First-principles data

We ran CCSD(T)//ωB97X-D3(BJ) on the addition reaction MoOF4 + N2H4 → Mo(NH2NH)(OH)F4 in the gas phase (remark: not checked against measurements) and found that its reaction enthalpy at 298 K is -6.6 kJ/mol.

We ran LAK on r2SCAN geometries on an O atom (bonded to 4 Zn; 3.78 Å from the defect) at an O vacancy holding one H (charge +1; as H on metal; the missing O was bonded to 2 In and 2 Zn; nearest metals Zn at 1.9 Å, In at 2.2 Å, In at 2.4 Å, Zn at 2.7 Å and Zn at 3.6 Å) in a-InZnO (In:Zn = 1:5) (remark: such values missed their lab check; a learned potential made the glass) and found that its quadrupole coupling C_Q of ¹⁷O is 2.58 MHz.

When a pair made of a missing C atom and a vanadium-on-Si substitution in 4H-silicon carbide (on the hexagonal C and hexagonal Si sites, magnetic moment 1 μB in the +2 charge state and 2 μB in the +1 state, metastable configuration at charge +2) is calculated with HSE06 hybrid DFT, the mass-weighted displacement ΔQ between the charge states (+2/+1) is 0.97 amu^½ Å and the largest displacement of an atom between the charge states (+2/+1) is 0.10 Å.

We ran DFT (PBEsol) on a CuInP2S6-type monolayer of CuBiP2S6 in its polar form (the polar form is taken with its dipole pointing up, doped by two symmetric gates, carriers at 300 K, atoms held fixed) (remark: not checked against measurements; rough if the carriers fill a light pocket) and found that its Fermi level minus the valence band maximum with 10×10¹³ holes per cm² is -23 meV, its Fermi level minus the valence band maximum with 3×10¹³ holes per cm² is 25 meV, its Fermi level minus the valence band maximum with 1×10¹³ holes per cm² is 58 meV, its Fermi level minus the conduction band minimum with 1×10¹³ electrons per cm² is 3 meV and its Fermi level minus the conduction band minimum with 3×10¹³ electrons per cm² is 53 meV.

We ran r2SCAN on r2SCAN+rVV10 geometries on a C atom (in a molecule with no bond to the surface; bonded to H, 2 C and Co; one of 5 alike) of intact adsorbed CoCp(CO)2 on amorphous InGaZnO4 with 6.9 OH groups/nm² (adsorption density 0.86 nm⁻²) (remark: one small patch, and a learned potential made the glass; the surface is metastable, as it has a lower form) and found that its Bader charge of C (ground state) is -0.06 e, its Bader charge of C (with the core hole, counting its charge) is -1.24 e, its adsorbate's gain of Bader electrons with the core hole (which overstates the charge transfer) is 0.08 and its range of the initial-state C 1s shifts over the like atoms (highest less lowest) is 0.34 eV.

We ran HSE06 hybrid DFT on a Ru-on-Zr substitution (Ru_Zr) in monoclinic zirconium dioxide (space group P21/c) (charge +2, spin 1, about C1 symmetry, nucleus: O with 1 Ru at 1.90 Å and 2 Zr at 2.21 to 2.22 Å, 1.9 Å from the atom with the most spin) (remark: the ground state is unsure) and found that its principal ¹⁷O hyperfine value (smallest in size) is -1.22 MHz, its principal ¹⁷O hyperfine value (middle in size) is 12.1 MHz, its principal ¹⁷O hyperfine value (largest in size) is -36.4 MHz and its core-polarization part of the isotropic ¹⁷O hyperfine coupling is 14.6 MHz.

We ran PBEsol on r2SCAN geometries on a Ga-on-Si substitution (Ga_Si) in cubic nickel disilicide (space group Fm-3m) (chemical potentials bounded by the elemental phases or spontaneous vacancy formation, competing compounds not considered) (remark: not checked against measurements) and found that its solution energy (Ni-rich, Ga from bulk Ga) is -0.83 eV and its solution energy (Si-rich, Ga from bulk Ga) is -0.15 eV.

When Hf0.5Zr0.5O2:(Ga,F) in the polar Pca2₁ phase, 3.12% cation-site Ga and 1.56% anion-site F (0 GPa, Zr16Hf15GaO63F quasirandom supercell, single configuration, single domain, 1-axis on the long axis, 3-axis on the polarization vector as defined from cubic fluorite) is calculated with DFT-LDA (remark: not checked against measurements), the elastic constant C11 is 396 GPa, the elastic constant C22 is 397 GPa, the elastic constant C33 is 388 GPa, the elastic constant C23 is 135 GPa, the elastic constant C13 is 125 GPa and the elastic constant C12 is 158 GPa.

When polar orthorhombic HfO2 (space group 29) with cation-site Be at 3.12% and compensating O vacancies on 1.56% of the O sublattice (+2% biaxial strain relative to the polar phase's (001) plane, lowest-energy orientation for this phase, one Hf31BeO63 SQS cell) is calculated with r2SCAN+rVV10, the mean Bader charge of Be is 1.76 e, the mean Bader charge of Hf is 2.73 e and the mean Bader charge of O is -1.37 e.

We ran rev-vdW-DF2//r2SCAN+rVV10 on the reaction O-AlMe2* + Me2NNH2 → O-AlMe(NHNMe2)* + CH4 (co-reactant's ligand exchange; following O-H* + AlMe3 → O-AlMe2* + CH4; the grafted Al is bonded to one O and one OH of the surface) on α-cristobalite SiO2(101) with 4.9 single silanols per nm² (1.63 nm² cell) (remark: r2SCAN+rVV10 missed its lab check on barriers) and found that its activation barrier (from the adsorbed state) is 0.72 eV, its transition-state energy (relative to the separated reactants) is -0.42 eV and its reverse barrier (from the adsorbed products) is 0.55 eV.

When the ligand transfer F* + SiCl(CH3)3 → Cl* + SiF(CH3)3, which hands Cl to a top In atom (originally bonded to 6 F) on (01-12)-oriented InF3 surface (surface area of 1.17 nm² per cell) is calculated with rev-vdW-DF2//r2SCAN+rVV10 (remark: r2SCAN+rVV10 missed its lab check on barriers), the activation barrier (from the adsorbed state) is 0.26 eV, the transition-state energy (relative to the separated reactants) is -0.12 eV and the reverse barrier (from the adsorbed products) is 1.05 eV.

When the In(OH)2(H2O)-NHIn(OH)2(H2O) + H2O2(aq) In-N bond-cleavage step without O-O scission, on a cluster model of InN (microsolvated by 3 extra waters, 1 mol/L etchant, metal binds the entering ligand first) is calculated with r2SCAN-D4/SMD//B3LYP-D4 (remark: this method missed its lab check; includes the metal's uptake of water; the metal may hold too few waters; forms with a further bridge, which can be much lower, were left out), the Gibbs energy of the first transition state relative to the separated reactants (In-O forms and H transfer, 25 °C) is -39.5 kJ/mol, the Gibbs energy of the intermediate relative to the separated reactants (with the bond whole and a new group other than water on the metal, 25 °C) is -52.6 kJ/mol, the Gibbs energy of the second transition state relative to the separated reactants (In-N breaks, 25 °C) is 0.8 kJ/mol and the Gibbs energy of the product complex relative to the separated reactants (25 °C) is -69.6 kJ/mol.

When the reaction Al(N(CH3)2)3* → Al(N(CH3)2)2* + N(CH3)2* on Al/Ni-terminated NiAl(110) precovered with 12.2 Al per nm² (in-plane cell area 1.64 nm²) is calculated with harmonic transition-state theory on optB88-vdW//rev-vdW-DF2 (remark: the same calculation in rev-vdW-DF2 missed its lab check on clean surfaces' barriers; may be too fast, as any rise to the separated fragments isn't counted), the log10 of the forward rate constant in s⁻¹ (200 °C) is 5.1, the log10 of the forward rate constant in s⁻¹ (300 °C) is 6.4, the log10 of the forward rate constant in s⁻¹ (400 °C) is 7.2 and the log10 of the reaction probability per collision from the gas (300 °C) is 0.0.

When the reaction Mo(C6H6)2* → Mo(C6H6)* + C6H6* on Mo(321) precovered with 10.8 NH per nm² (1.67 nm² cell) is calculated with harmonic transition-state theory on RPBE//rev-vdW-DF2 (remark: an adsorbed state may be short-lived; it may split as it lands; a lower path may have been missed; may be too fast, as any rise to the separated fragments isn't counted; the reactant is unbound in this method, so this means little), the log10 of the forward rate constant in s⁻¹ (200 °C) is -11.5, the log10 of the forward rate constant in s⁻¹ (300 °C) is -7.4 and the log10 of the forward rate constant in s⁻¹ (400 °C) is -4.6.

We ran PBEsol on HSE06 geometries on the W-S pair (W_Hf–S_O) in monoclinic hafnia (space group P21/c) (charge -1, spin 3/2, on the O site with 3 Hf at a mean 2.08 Å, about C1 symmetry, nucleus: S with 1 W at 2.29 Å and 2 Hf at 2.40 to 2.49 Å, part of the defect, 2.29 Å from the atom with the most spin) and found that its quadrupole coupling eQVzz/h of ³³S is -4.53 MHz and its net spin on the atom (in its Voronoi cell) is 0.097 electrons.

We ran r2SCAN meta-GGA on the oxygen vacancy with an added nitrogen atom near the interface of amorphous SiO2 deposited on β-Ga2O3(-201) (site 1.0 Å deep in the β-Ga2O3 layer from interface 1) (remark: one site in one model; a metastable level in HSE06; the defect moves or rebonds away from this site; includes a wider rearrangement of the stack; the same calculation in HSE06 missed its lab check) and found that its transition level above valence band of β-Ga2O3 (+3/+2) is 1.58 eV.

When an N atom (in C2H6N; bonded to 2 C, and to Al of the surface) of reacted Sn(NMe2)4 (split into C4H12N2Sn (on Al and N), C2H6N (on Al and N) and C2H6N (on Al)) on clean AlN(10-10) slab (adsorption density 0.59 nm⁻²) is calculated with r2SCAN on r2SCAN+rVV10 geometries (remark: other products may be lower), the Bader charge of N (ground state) is -1.45 e, the Bader charge of N (with the core hole, counting its charge) is -1.30 e and the adsorbate's gain of Bader electrons with the core hole (which overstates the charge transfer) is 0.17.

When Al(C2H5)3(ads) → Al(C2H5)2(ads) + C2H5(ads) on Al3Ti(110) (Al termination, Br precoverage 7.1 nm⁻²) (in-plane cell area 1.4 nm²) is calculated with r2SCAN+rVV10//rev-vdW-DF2 (remark: the same calculation in rev-vdW-DF2 missed its lab check on clean surfaces' barriers; the surface itself rearranges; the layer has a lower arrangement that the search missed; the search may have missed a lower arrangement of the layer; may include a further rebuilding of the surface; only an estimate, as no saddle converged), the activation barrier from the adsorbed reactant is 1.37 eV.

When the 14 non-hydroxyl O atoms (those within 4 Å of the defect) at interstitial H (charge -1; as a hydroxyl; nearest metals Ga at 2.3 Å, Ga at 2.4 Å, Ga at 2.6 Å, Ga at 2.7 Å and Zn at 3.1 Å) in a-GaZnO (Ga:Zn = 5:1) is calculated with r2SCAN meta-GGA (remark: not checked against measurements; a learned potential made the glass; metals trap two of the electrons; without the cell's charged background, about 0.2 eV higher per unit of positive charge), the mean initial-state O 1s binding-energy shift (relative to the same atoms without the defect) is -0.03 eV.

We ran LAK on r2SCAN geometries on a Zn atom (bonded to 4 O at 1.96 to 2.02 Å) in a-GaZnO (Ga:Zn = 1:5) (pristine structure from quench run 4) (remark: such values missed their lab check; a learned potential made the glass; the sign means little, as η is near 1) and found that its quadrupole coupling C_Q of ⁶⁷Zn is 5.8 MHz.

When a freestanding (011)-oriented nonpolar Pbcn Hf0.5Zr0.5O2 thin film with a thickness of 8 cation layers (indexed using lattice parameters 4.9, 5.7 and 5.2 Å, alternating planes of hafnium and zirconium, uptake of 2 H2O per 38 Å² cell on each face) is calculated with r2SCAN+rVV10 (remark: the same calculation in HSE06 missed its lab check; it may have no barrier to the lower form; sensitive to the arrangement of H; only metastable; the k-mesh can miss a band edge), the ionisation energy (from the bulk band edge, face with the higher vacuum level) is 7.34 eV and the ionisation energy (from the bulk band edge, face with the lower vacuum level) is 7.23 eV.

When gaseous AlH3(thf) (name: trihydrido(tetrahydrofuran)aluminium) is calculated with G0W0@ωB97X-D3(BJ)//ωB97X-D3(BJ) (remark: not checked against measurements), the binding energy of occupied level 2 (counted from the highest, with levels of like energy grouped) is 11.9 eV, the binding energy of occupied level 3 (counted from the highest, with levels of like energy grouped) is 12.7 eV, the binding energy of occupied level 4 (counted from the highest, with levels of like energy grouped) is 13.0 eV, the binding energy of occupied level 5 (counted from the highest, with levels of like energy grouped) is 13.5 eV, the binding energy of occupied level 6 (counted from the highest, with levels of like energy grouped) is 14.6 eV and the binding energy of occupied level 7 (counted from the highest, with levels of like energy grouped) is 15.3 eV.

When Ta at the coincidence boundary between Cu (001) and TiN (001) (solute on an Cu site 0.8 Å from the interface, one per 0.83 nm², 13:9 cell match, 33.7° rotation, TiN strain 1.5% and 1.5%) is calculated with r2SCAN meta-GGA (remark: not checked against measurements; an idealized interface, with no sites tried inside the TiN), the segregation energy from a substitutional site in bulk Cu (negative if bound) is -1.39 eV.

We ran PBEsol on HSE06 geometries on a Mn-on-Si substitution (Mn_Si) in zinc-blende Si0.5Ge0.5 (an ordered alloy, charge 0, spin 3/2, about C3v symmetry, nucleus: Si with 4 Ge at 2.40 to 2.41 Å, 3.92 Å from the atom with the most spin, mean of 6 alike) (remark: may be spin-contaminated; sensitive to the k-mesh; the isotropic part lacks core polarization) and found that its isotropic ²⁹Si hyperfine coupling a is -4.60 MHz and its axial ²⁹Si hyperfine coupling b (A∥ = a + 2b) is 0.28 MHz.